Computed values

Hf2N2Se in P63/mmc, +1.5% biaxial strain in the (0001) plane | r²SCAN | volume: 15.2 Å³ per atom